First-principles data

Formula; Case; Theory; Remark; Segregation energy relative to the most stable site in bulk CuAl2 (negative if bound) [eV]
θ-CuAl2 (-5 -3 4)/(-3 2 1) asymmetric 31° grain boundary doped with interstitial carbon; site ranked 13 of 95 from the most stable by a learned potential, 0.91 solute atoms per nm²; r2SCAN; not checked against measurements; 0.04